Calculated properties

trisilylamine adsorbed on fluorinated bixbyite In2O3(111), with 3.4 bridging F per nm², coverage 0.56 per nm², intact by r2SCAN+rVV10 (remark: at best metastable, as a reacted form is lower in r2SCAN+rVV10; a bond of the surface opens) => shortest bond from adsorbate N to surface In 2.47 Å, shortest bond from adsorbate Si to surface F 1.78 Å, largest change in Si-N bond length on adsorption 0.178 Å, largest change in Si-H bond length on adsorption 0.052 Å